compound	space group	system	theory	on-site force constant of Ni (softest direction) [eV/Å²]	on-site force constant of Ni (intermediate direction) [eV/Å²]	on-site force constant of Ni (stiffest direction) [eV/Å²]
monoclinic ZrO2	P21/c	interstitial Ni, charge +2	PBEsol	9.0	31.4	35.5